the reaction SiHI2* → SiHI* + I* on Si-terminated TiSi(210) (axes b < c < a) by rev-vdW-DF2 (remark: the path may not begin at the reactant's pose) → r(Si···I) of the scissile bond in the transition structure 3.07 angstrom, modulus of the imaginary harmonic frequency of the transition structure on a rigid slab 91 cm^-1, net adsorbate charge at the transition state from Bader analysis -0.71 e, change in forward activation energy on including zero-point energy -0.01 eV
SiIN(C(CH<sub>3</sub>)(NCH<sub>3</sub>))(CH<sub>3</sub>)* → SiN(C(CH<sub>3</sub>)(NCH<sub>3</sub>))(CH<sub>3</sub>)* + I* on the Ni-terminated δ-Ni<sub>2</sub>Si(100) surface (b < a < c) by rev-vdW-DF2 → r(Si···I) of the scissile bond in the transition structure 3.45 angstrom, modulus of the imaginary harmonic frequency of the transition structure on a rigid slab 8 cm^-1, net adsorbate charge at the transition state from Bader analysis 0.19 e, change in forward activation energy on including zero-point energy -0.01 eV
the reaction cyclo[C(CH2CH3)(SiI)CHCHCHCH]* → cyclo[C(CH2CH3)(Si)CHCHCHCH]* + I* on Si-terminated IrSi(011) (axes b < a < c) by rev-vdW-DF2 (remark: the saddle has no imaginary mode on a rigid slab) → r(Si···I) of the scissile bond in the transition structure 3.08 angstrom, net adsorbate charge at the transition state from Bader analysis -0.71 e, change in forward activation energy on including zero-point energy 0.00 eV
I atom transfer from adsorbed SiI<sub>4</sub> to the Si-terminated C54-TiSi<sub>2</sub>(111) surface, leaving SiI<sub>3</sub>* by rev-vdW-DF2 (remark: the saddle is mainly another motion than the bond's breaking) → r(Si···I) of the scissile bond in the transition structure 2.65 angstrom, modulus of the imaginary harmonic frequency of the transition structure on a rigid slab 14 cm^-1, net adsorbate charge at the transition state from Bader analysis -0.26 e, change in forward activation energy on including zero-point energy -0.02 eV